Simulation summary

Hf4CuAg (No. 123) was studied in r2SCAN, where its plasma frequency equals 3.15 eV, its rms Fermi velocity equals 3.73 ×10⁵ m/s, its resistivity times mean free path equals 20.9 ×10⁻¹⁶ Ω m², its lowest plasma frequency equals 2.41 eV, its highest plasma frequency equals 3.46 eV and its resistivity times mean free path along best axis equals 16.9 ×10⁻¹⁶ Ω m².

Within r2SCAN+rVV10, Sn4SbTe2Se (No. 10) is found to have a states at the Fermi level of 0.42 per eV per atom.

Au4In3Sb (No. 25) was studied in r2SCAN, where its density equals 12.1 g/cm³.

Zr3RhO (No. 63) was studied in r2SCAN, where its states at the Fermi level per eV per atom of its element (Zr 4d) equals 0.54, its states at the Fermi level per eV per atom of its element (Rh 4d) equals 0.38 and its states at the Fermi level per eV per atom of its element (O 2p) equals 0.048.